| Compound | Symmetry | Case | Method | Remark | Result |
|---|---|---|---|---|---|
| monoclinic ZrO2 | P21/c | Te on O's site, on the O site with 3 Zr neighbours at a mean 2.09 Å, net spin 0 μB at charge 0 and 1 μB at charge -1 | r2SCAN + one-dimensional multiphonon theory with HSE06 coupling | from an extrapolated curve; near or past the s-wave limit, so it only shows fast capture; such values missed their lab check badly, and real capture can be far faster | electron trapping cross-section at 300 K, direct multiphonon mechanism, trap charge 0 before capture 1.4e-15 cm² |
| polar orthorhombic HfO2 (space group Pca2_1) with 3.12% of the cations replaced by Sc and 1.56% of the anions replaced by F | - | zero pressure, single Hf31ScO63F SQS realization, uniform (no nucleation or domain walls) switching via Pbcm with through-plane O displacement past the cations | r2SCAN | the same calculation in r2SCAN+rVV10 missed its lab check; real films switch at far lower fields | homogeneous-switching coercive field from the path's steepest slope, forward 18.0 MV/cm; Ec,int from the path's maximum slope, backward direction 18.0 MV/cm |